At the r2SCAN+rVV10 level, a vacancy of Mo beside an adatom of H in free-standing monolayer 2H-MoTe2 shows a most stable charge with Fermi level in mid gap of 0.00 e.